* Ba3SrTaNbO9 in No. 156, (0001) plane strained biaxially by +2%: hybrid DFT (HSE06) calculated lowest direct band-gap energy E_dir 4.610 eV, total energy per atom referenced to zero strain 6.721 meV/atom, direction-averaged in-plane stress σ_ip (positive for tension) 3.688 GPa
* titanium manganese oxide (TiMnO3) in No. 161, at a pressure of 7.5 GPa: DFT (PBEsol) calculated lowest direct band-gap energy E_dir 0.707 eV
* magnesium zinc chloride (MgZn2Cl6) in No. 12, cell parameters taken from MgMn2Cl6: hybrid DFT (HSE06) calculated lowest direct band-gap energy E_dir 5.757 eV
* C2H6Br5SeTa in No. 36, at a pressure of 4 GPa: r²SCAN+rVV10+SOC calculated lowest direct band-gap energy E_dir 1.896 eV
* C3H8ClNO4 in No. 14, at a pressure of 1 GPa: HSE06+D3 calculated lowest direct band-gap energy E_dir 8.384 eV
* silver hafnium chloride (Ag2HfCl6) in No. 148: GW (G0W0 from r²SCAN) calculated lowest direct band-gap energy E_dir 5.390 eV
* H8N2ClF in No. 216, at a pressure of 7.5 GPa: MS2 calculated lowest direct band-gap energy E_dir 6.854 eV
* MgHfN2 in P3m1, -1.5% biaxial strain in the (11-20) plane, other dimensions held: hybrid DFT (HSE06) calculated lowest direct band-gap energy E_dir 4.451 eV, direction-averaged in-plane stress σ_ip (positive for tension) -7.230 GPa
* Zn2Ge2AsP2Sb in No. 1: DFT (PBEsol) calculated lowest direct band-gap energy E_dir 0.436 eV
* KAlS2 in C2: DFT (PBEsol) calculated lowest direct band-gap energy E_dir 3.408 eV
* Al4SnSiTe2 in I-4, on the lattice of Al4SnSiSe2: mBEEF calculated lowest direct band-gap energy E_dir 1.253 eV
* IBr3 in No. 2: r²SCAN+rVV10 calculated lowest direct band-gap energy E_dir 1.581 eV
* Ba4AsI5 in No. 71: DD-r²SCANH calculated lowest direct band-gap energy E_dir 2.792 eV
* Ca4SbSe2Cl in No. 139: SCAN+rVV10 calculated lowest direct band-gap energy E_dir 1.520 eV
* C6H12N2PdS4 in No. 2, -3% equibiaxial strain in (100), other strain components zero: rVV10 calculated lowest direct band-gap energy E_dir 2.044 eV
* In6GaP7 in R3: GW (G0W0 from r²SCAN) calculated lowest direct band-gap energy E_dir 1.478 eV
* Mg3Zn3S2Se4 in No. 156: GLLB-SC calculated lowest direct band-gap energy E_dir 3.042 eV
* AsOF in No. 62: DFT (LDA) calculated lowest direct band-gap energy E_dir 4.143 eV
* GePt2S4Se2 in No. 156, cell parameters taken from SnPt2S4Se2: hybrid DFT (HSE06) calculated lowest direct band-gap energy E_dir 1.557 eV, median photon energy hν for optical transitions 3.586 eV
* ZnSe in P63mc, -2.4% uniaxial strain along [11-20]: HISS calculated lowest direct band-gap energy E_dir 2.870 eV; vs experiment: unstrained ZnSe (F-43m): band gap 2.82 eV
* Pb2SBr2 in No. 166: DD-RSH-CAM calculated lowest direct band-gap energy E_dir 2.326 eV
* Ag3InP2O8 in No. 12: mBJ calculated lowest direct band-gap energy E_dir 2.999 eV
* GeSb2S4 in No. 160: PBEsol0 (remark: doubtful) calculated lowest direct band-gap energy E_dir 0.589 eV
* CdPb4Se3Te2 in Cm: AM05 calculated lowest direct band-gap energy E_dir 0.871 eV